| compound | method | remark | segregation energy from its most stable site in bulk Cu (negative if bound) [eV] |
|---|---|---|---|
| diffusion of carbon along the Σ3 (112)[1-10] symmetrical tilt grain boundary in face-centered cubic copper | DFT (PBEsol) | the same calculation in r2SCAN missed its lab check | -0.61 |